Relaxed structures from a DFT study of the gas-phase ligand exchange WF6 + In(CH3)3 → W(CH3)F5 + In(CH3)2F

They can include metastable forms and fragments. Learned potentials proposed many of the starting structures.

The products' complex (3 C, 6 F, 9 H, 1 In and 1 W atoms, singlet), relaxed in ωB97X-D3(BJ):
20
pbc="F F F"
W 1.265 -0.609 -1.06
F 1.211 1.014 0.2
F 3.074 -0.276 -0.881
F -0.636 -0.503 -0.327
F 0.468 0.676 -2.135
F 1.906 -1.171 -2.718
F 1.55 -1.417 0.607
In -0.796 1.239 1.037
C -0.606 0.293 2.909
H -0.94 0.931 3.74
H -1.204 -0.631 2.907
H 0.45 0.022 3.051
C -1.641 2.69 -0.233
H -0.9 2.941 -1.005
H -1.933 3.601 0.309
H -2.53 2.27 -0.727
C 0.41 -2.533 -1.364
H 1.246 -3.225 -1.545
H -0.211 -2.47 -2.27
H -0.181 -2.842 -0.496
